First-principles data

Mg4Ta2Pd3Ir3 (space group P4/mmm) was studied in r2SCAN, where its energy of formation equals -0.53 eV/atom.